Computed values

Compound, Symmetry, System, Theory, Remark, Highest phonon wavenumber at q = 0 (without LO–TO splitting) [1/cm]
GeSiO4, Cmmm, under biaxial strain of +3% in the (001) plane, PBEsol, without LO-TO splitting, 819
Al2CS, P3m1, -, PET-OMat-S (machine-learned potential), without LO-TO splitting, 706
SnGeSiO6, P2, -, MACE-MPA-0 (machine-learned potential), without LO-TO splitting, 1029
Ga2AlPAs2, P3m1, -, MACE-MPA-0 (machine-learned potential), without LO-TO splitting, 388
CuPt-ordered Ga2PAs, -, under uniaxial strain of +1.5% in the [0001] direction, GFN1-xTB (tight binding), without LO-TO splitting, 291
Bi3Sb, Pm, -, LDA, without LO-TO splitting, 121
germanium carbide, -, "freestanding sheet, uniaxial strain of +1.6% parallel to the shortest primitive vector, no Poisson relaxation", PBE+D3, without LO-TO splitting, 802
anduoite (ruthenium diarsenide), -, under an applied pressure of 16 GPa, PBEsol, without LO-TO splitting, 339
PbGeSi4, P3m1, -, PET-MAD-S 1.6 (machine-learned potential), without LO-TO splitting, 484
ZrTiCo2Bi2, P-4m2, -, LDA, without LO-TO splitting, 254
YLuCl6, C2, under uniaxial strain of +0.5% in the [100] direction, PBE+D3(BJ), without LO-TO splitting, 262
MoS3, P21/m, -, rVV10, without LO-TO splitting, 511
Li3LaPBi, P3m1, -, PBE, without LO-TO splitting, 405
SiC7, P-43m, "(001) in-plane biaxial strain of +2.4%, no out-of-plane cell relaxation", PBE, without LO-TO splitting, 1164
ZrNiH2, Cmmm, -, PET-OMat-S (machine-learned potential), without LO-TO splitting, 1209
Si3Ge5, Pmm2, -, r2SCAN, without LO-TO splitting, 469
anti-K2NiF4-type Sr4Sb2O, -, -, PBE, without LO-TO splitting, 284
NiCuAl, P3m1, -, MACE-MPA-0 (machine-learned potential), without LO-TO splitting, 310
CdHgSeTe, R3m, under biaxial strain of +2% in the (0001) plane, PBE, without LO-TO splitting, 146
AuSn2, Fm-3m, in the unit cell of AuAl2, PET-MAD-S 1.6 (machine-learned potential), without LO-TO splitting, 202
MgNi2O3, P-3m1, -, PBEsol, without LO-TO splitting, 531
sodium oxide, Fm-3m, -, PBE, without LO-TO splitting, 268
Ba2CaTi3O9, Amm2, -, rigid-ion Morse (force field), doubtful; without LO-TO splitting, 734
Pd2CoNi, P-6m2, -, SevenNet-0 (machine-learned potential), without LO-TO splitting, 256
CeFeIrP2, I-4m2, -, PET-OMat-S (machine-learned potential), without LO-TO splitting, 358
Eu2CrMnSb4, Imm2, -, PET-OMat-S (machine-learned potential), without LO-TO splitting, 192
LiLaPbP2, Pmmm, -, PET-OMat-S (machine-learned potential), without LO-TO splitting, 343
W4BS, I-4m2, -, PET-MAD-S 1.6 (machine-learned potential), without LO-TO splitting, 624
Zn2SSe, P-4m2, under biaxial strain of +1.6% in the (110) plane, Stillinger-Weber (force field), without LO-TO splitting, 436
ZrTi7N4, Amm2, -, GFN1-xTB (tight binding), without LO-TO splitting, 408
InAlSb2, P3m1, under biaxial strain of -1.2% in the (0001) plane, SevenNet-0 (machine-learned potential), without LO-TO splitting, 278
Cd4Zn3S7, Imm2, -, PET-OMAD-S+D3(BJ) (machine-learned potential), without LO-TO splitting, 334